Calculated properties

Calculations on hydrogen atom on iridium (111) at a Me-amd precoverage of 2.5 per nm² (1.61 nm² cell, Me-amd: N,N'-dimethylacetamidinate) with RPBE//rev-vdW-DF2 (remark: the same calculation in rev-vdW-DF2 missed its lab check on clean surfaces; the clean surface's cell may differ in width) yield a ΔΔE_ads vs. clean surface (positive = weaker binding) of 0.09 eV.
Calculations on adsorbed (CH3)3CNH2 on Ru(0001) bearing 1.3 preadsorbed 2,4-dimethylpentadienyl (dmpd) groups per nm² (1.59 nm² cell, dmpd: 2,4-dimethylpentadienyl) with rev-vdW-DF2 (remark: this method missed its lab check on clean surfaces; the clean surface's cell may differ in width) yield a ΔΔE_ads vs. clean surface (positive = weaker binding) of 0.20 eV.
Calculations on MoF5 on Mo(110) with 7.1 preadsorbed CH3 per nm² (lateral cell area: 1.12 nm²) with RPBE//rev-vdW-DF2 (remark: the same calculation in rev-vdW-DF2 missed its lab check on clean surfaces; the layer rearranges into a higher form than its reference, and a lower one may exist; an adsorbed state may be short-lived; it may split as it lands) yield a ΔΔE_ads vs. clean surface (positive = weaker binding) of 2.20 eV.
With rev-vdW-DF2, we obtain for (CH3)3CNH2 adsorbed on a (111) rhodium surface already carrying 1.9 acetylacetonate groups per square nanometer (1.57 nm² cell, acac: acetylacetonate) (remark: this method missed its lab check on clean surfaces; the clean surface's cell may differ in width) a ΔΔE_ads vs. clean surface (positive = weaker binding) of 0.05 eV.